DFT results

Heusler InPd2Lu, at the r2SCAN equilibrium geometry; HSE06 + Boltzmann transport with a constant mean free path (remark: not checked against measurements); transverse orbital magnetoresistance Δρ/ρ at Bλ = 100 T nm (averaged over three axes) 1.1 %; transverse orbital magnetoresistance Δρ/ρ at Bλ = 1000 T nm (averaged over three axes) 30 %; orbital Δρ∥/ρ0 averaged over three axes at Bℓ = 100 T·nm 0.37 %; orbital Δρ∥/ρ0 averaged over three axes at Bℓ = 1000 T·nm 10 %
SnP (tin monophosphide) (I4mm, no. 107), at the r2SCAN equilibrium geometry; r2SCAN + Boltzmann transport with a constant mean free path (remark: not checked against measurements); transverse orbital magnetoresistance Δρ/ρ at Bλ = 100 T nm (averaged over three axes) 0.33 %; transverse orbital magnetoresistance Δρ/ρ at Bλ = 1000 T nm (averaged over three axes) 13 %; orbital Δρ∥/ρ0 averaged over three axes at Bℓ = 100 T·nm 0.068 %; orbital Δρ∥/ρ0 averaged over three axes at Bℓ = 1000 T·nm 2.8 %
Nb7BaO9 (P4/mmm, no. 123), at the r2SCAN equilibrium geometry; PBEsol + Boltzmann transport with a constant mean free path (remark: not checked against measurements); transverse orbital magnetoresistance Δρ/ρ at Bλ = 100 T nm (averaged over three axes) 1.7 %; transverse orbital magnetoresistance Δρ/ρ at Bλ = 1000 T nm (averaged over three axes) 55 %; orbital Δρ∥/ρ0 averaged over three axes at Bℓ = 100 T·nm 0.71 %; orbital Δρ∥/ρ0 averaged over three axes at Bℓ = 1000 T·nm 7.5 %
InTe (Fm-3m), r2SCAN structure; HSE06 + Boltzmann transport with a constant mean free path (remark: not checked against measurements; without dispersion, so weakly bound layers or chains may lie too far apart); transverse orbital magnetoresistance Δρ/ρ at Bλ = 100 T nm (averaged over three axes) 0.091 %; transverse orbital magnetoresistance Δρ/ρ at Bλ = 1000 T nm (averaged over three axes) 4.2 %; orbital Δρ∥/ρ0 averaged over three axes at Bℓ = 100 T·nm 0.026 %; orbital Δρ∥/ρ0 averaged over three axes at Bℓ = 1000 T·nm 1.7 %
HfSb2 (Pnnm), r2SCAN structure, axes c < a < b; HSE06 + Boltzmann transport with a constant mean free path (remark: not checked against measurements); transverse orbital magnetoresistance Δρ/ρ at Bλ = 100 T nm (averaged over three axes) 4.0 %; transverse orbital magnetoresistance Δρ/ρ at Bλ = 1000 T nm (averaged over three axes) 130 %; orbital Δρ∥/ρ0 averaged over three axes at Bℓ = 100 T·nm 1.2 %; orbital Δρ∥/ρ0 averaged over three axes at Bℓ = 1000 T·nm 13 %
Hf3Ge2 (P4/mbm, no. 127), at the r2SCAN equilibrium geometry; LAK + Boltzmann transport with a constant mean free path (remark: not checked against measurements); transverse orbital magnetoresistance Δρ/ρ at Bλ = 100 T nm (averaged over three axes) 0.70 %; transverse orbital magnetoresistance Δρ/ρ at Bλ = 1000 T nm (averaged over three axes) 25 %; orbital Δρ∥/ρ0 averaged over three axes at Bℓ = 100 T·nm 0.32 %; orbital Δρ∥/ρ0 averaged over three axes at Bℓ = 1000 T·nm 7.1 %
BaNb4O6 (P4/mmm), r2SCAN structure; r2SCAN+SOC + Boltzmann transport with a constant mean free path (remark: not checked against measurements); transverse orbital magnetoresistance Δρ/ρ at Bλ = 100 T nm (averaged over three axes) 0.87 %; transverse orbital magnetoresistance Δρ/ρ at Bλ = 1000 T nm (averaged over three axes) 26 %; orbital Δρ∥/ρ0 averaged over three axes at Bℓ = 100 T·nm 0.44 %; orbital Δρ∥/ρ0 averaged over three axes at Bℓ = 1000 T·nm 7.2 %
CaCu5-type Cu5La (P6/mmm, no. 191), at the r2SCAN equilibrium geometry; r2SCAN+SOC + Boltzmann transport with a constant mean free path (remark: not checked against measurements); transverse orbital magnetoresistance Δρ/ρ at Bλ = 100 T nm (averaged over three axes) 2.1 %; transverse orbital magnetoresistance Δρ/ρ at Bλ = 1000 T nm (averaged over three axes) 52 %; orbital Δρ∥/ρ0 averaged over three axes at Bℓ = 100 T·nm 0.88 %; orbital Δρ∥/ρ0 averaged over three axes at Bℓ = 1000 T·nm 16 %
LiAu3Sn4 (P63mc), r2SCAN structure; PBEsol + Boltzmann transport with a constant mean free path (remark: not checked against measurements); transverse orbital magnetoresistance Δρ/ρ at Bλ = 100 T nm (averaged over three axes) 1.9 %; transverse orbital magnetoresistance Δρ/ρ at Bλ = 1000 T nm (averaged over three axes) 44 %; orbital Δρ∥/ρ0 averaged over three axes at Bℓ = 100 T·nm 0.68 %; orbital Δρ∥/ρ0 averaged over three axes at Bℓ = 1000 T·nm 10 %
CdPtCa (Pnma, no. 62), DFT-r2SCAN optimised structure, b0 < a0 < c0; HSE06 + Boltzmann transport with a constant mean free path (remark: not checked against measurements); transverse orbital magnetoresistance Δρ/ρ at Bλ = 100 T nm (averaged over three axes) 2.9 %; transverse orbital magnetoresistance Δρ/ρ at Bλ = 1000 T nm (averaged over three axes) 54 %; orbital Δρ∥/ρ0 averaged over three axes at Bℓ = 100 T·nm 1.4 %; orbital Δρ∥/ρ0 averaged over three axes at Bℓ = 1000 T·nm 21 %
SnPdCa (Pnma, no. 62), DFT-r2SCAN optimised structure, b0 < a0 < c0; PBEsol + Boltzmann transport with a constant mean free path (remark: not checked against measurements); transverse orbital magnetoresistance Δρ/ρ at Bλ = 100 T nm (averaged over three axes) 2.0 %; transverse orbital magnetoresistance Δρ/ρ at Bλ = 1000 T nm (averaged over three axes) 40 %; orbital Δρ∥/ρ0 averaged over three axes at Bℓ = 100 T·nm 0.92 %; orbital Δρ∥/ρ0 averaged over three axes at Bℓ = 1000 T·nm 16 %
YAg (Pm-3m), r2SCAN structure; r2SCAN + Boltzmann transport with a constant mean free path (remark: not checked against measurements); transverse orbital magnetoresistance Δρ/ρ at Bλ = 100 T nm (averaged over three axes) 0.56 %; transverse orbital magnetoresistance Δρ/ρ at Bλ = 1000 T nm (averaged over three axes) 19 %; orbital Δρ∥/ρ0 averaged over three axes at Bℓ = 100 T·nm 0.17 %; orbital Δρ∥/ρ0 averaged over three axes at Bℓ = 1000 T·nm 3.6 %
Chevrel-phase Mo6TlS8, at the r2SCAN equilibrium geometry; r2SCAN+SOC + Boltzmann transport with a constant mean free path (remark: not checked against measurements); transverse orbital magnetoresistance Δρ/ρ at Bλ = 100 T nm (averaged over three axes) 2.0 %; transverse orbital magnetoresistance Δρ/ρ at Bλ = 1000 T nm (averaged over three axes) 50 %; orbital Δρ∥/ρ0 averaged over three axes at Bℓ = 100 T·nm 1.1 %; orbital Δρ∥/ρ0 averaged over three axes at Bℓ = 1000 T·nm 30 %
PbAu2P2 (Cmcm, no. 63), at the r2SCAN equilibrium geometry, lattice constants ordered a < c < b; r2SCAN + Boltzmann transport with a constant mean free path (remark: not checked against measurements); transverse orbital magnetoresistance Δρ/ρ at Bλ = 100 T nm (averaged over three axes) 1.7 %; transverse orbital magnetoresistance Δρ/ρ at Bλ = 1000 T nm (averaged over three axes) 39 %; orbital Δρ∥/ρ0 averaged over three axes at Bℓ = 100 T·nm 0.68 %; orbital Δρ∥/ρ0 averaged over three axes at Bℓ = 1000 T·nm 12 %
Ru4LaB4 (P42/n, no. 86), at the r2SCAN equilibrium geometry; r2SCAN + Boltzmann transport with a constant mean free path (remark: not checked against measurements); transverse orbital magnetoresistance Δρ/ρ at Bλ = 100 T nm (averaged over three axes) 2.3 %; transverse orbital magnetoresistance Δρ/ρ at Bλ = 1000 T nm (averaged over three axes) 50 %; orbital Δρ∥/ρ0 averaged over three axes at Bℓ = 100 T·nm 1.0 %; orbital Δρ∥/ρ0 averaged over three axes at Bℓ = 1000 T·nm 17 %
BaPb (Cmcm), r2SCAN structure, axes c < a < b; r2SCAN + Boltzmann transport with a constant mean free path (remark: not checked against measurements); transverse orbital magnetoresistance Δρ/ρ at Bλ = 100 T nm (averaged over three axes) 1.4 %; transverse orbital magnetoresistance Δρ/ρ at Bλ = 1000 T nm (averaged over three axes) 88 %; orbital Δρ∥/ρ0 averaged over three axes at Bℓ = 100 T·nm 0.39 %; orbital Δρ∥/ρ0 averaged over three axes at Bℓ = 1000 T·nm 8.4 %